Calculated properties

Ba1 Ca2 S3 (Immm, No. 71); BLYP; formation energy per atom -2.33 eV atom⁻¹
Be1 H1 Mg1 Sb1 (P3m1, No. 156); PET-OMAD-S (machine-learned potential); formation energy per atom -0.10 eV atom⁻¹
Ni1 Pd2 Pt3 Sb6 (R-3, No. 148); r2SCAN+rVV10; formation energy per atom -0.40 eV atom⁻¹
Nb1 Si2 Ta1 Y2 (P-4m2, No. 115); r²SCAN; formation energy per atom -0.68 eV atom⁻¹
Nb3Au (Pm-3n); LDA; formation energy per atom -0.15 eV atom⁻¹
Ag2FeInO4 (C2/m); GGA-PBEsol; formation energy per atom -0.91 eV atom⁻¹
B3 In1 P2 Sb2 (P-4m2, No. 115); AM05; formation energy per atom 0.23 eV atom⁻¹
HfTiO6 (Pm); r²SCAN (remark: doubtful: it includes the strain energy of another functional's geometry); formation energy per atom -2.43 eV atom⁻¹
Cl6 Cs1 Mn1 Sc1 (P312, No. 149); MACE-MPA-0 (machine-learned potential); formation energy per atom -1.91 eV atom⁻¹
Hf1 Si1 Ti1 (Fmmm, No. 69); SOGGA; formation energy per atom -0.78 eV atom⁻¹
Rh1 Sc2 Zn3 (R-3m, No. 166); HSE (remark: doubtful: it includes the strain energy of another functional's geometry); formation energy per atom -0.58 eV atom⁻¹
Mo1 N2 Ti1 (Pnnm, No. 58); PET-MAD-S 1.6 (machine-learned potential); formation energy per atom -1.16 eV atom⁻¹
ordered Cs0.2K0.8F (C2/m, No. 12); GGA-PBEsol; formation energy per atom -2.69 eV atom⁻¹
KRb2CuO2 (I4/mmm); LAK (remark: doubtful: it includes the strain energy of another functional's geometry); formation energy per atom -1.20 eV atom⁻¹
Bi1 Ga1 S2 (P2/c, No. 13); GGA-PBEsol; formation energy per atom -0.47 eV atom⁻¹
CsRbZn2Sb2 (P-3m1); HSE (remark: doubtful: it includes the strain energy of another functional's geometry); formation energy per atom -0.47 eV atom⁻¹
Bi1 Ca1 F8 Sb1 (Cm, No. 8); rVV10; formation energy per atom -2.91 eV atom⁻¹
Ta2Ni2Ga (Cmmm); LDA (remark: doubtful: it includes the strain energy of another functional's geometry); formation energy per atom -0.31 eV atom⁻¹
Ag2 Sr1 Zn3 (P6/mmm, No. 191); OFR2; formation energy per atom -0.21 eV atom⁻¹
Ba1 In3 La1 Zn1 (P3m1, No. 156); r2SCAN+SOC; formation energy per atom -0.59 eV atom⁻¹
C1 Ca1 O3 (Imm2, No. 44); MACE-MPA-0 (machine-learned potential); formation energy per atom -2.40 eV atom⁻¹; vs measured: C1 Ca1 O3 (limestone (calcite), R-3c): formation enthalpy -1206.9 kJ/mol, or -2.5017 eV/atom (298.15 K)
Ca4N4SeS (C2); r2SCAN+SOC; formation energy per atom -1.25 eV atom⁻¹
Ga2AlBN4 (P3m1); r²SCAN; formation energy per atom -0.79 eV atom⁻¹
Cl4 Mn1 Rb2 (I4/mmm, No. 139); MACE-MPA-0 (machine-learned potential); formation energy per atom -1.74 eV atom⁻¹